Computed values

Crystal	Case	Method	Remark	Thermodynamic transition level ε(+2/+1) relative to the β-Ga$_{2}$O$_{3}$ VBM [eV]	Thermodynamic transition level ε(+1/0) relative to the β-Ga$_{2}$O$_{3}$ VBM [eV]
missing O atom near the interface of noncrystalline Al$_{2}$O$_{3}$ with the β-Ga$_{2}$O$_{3}$($\bar{2}$01) surface	site 3.3 Å inside β-Ga$_{2}$O$_{3}$, measured from interface 1, coordinated by 3 Ga	TASK	one site in one model; a metastable level in HSE06; the same calculation in HSE06 missed its lab check	2.49	2.14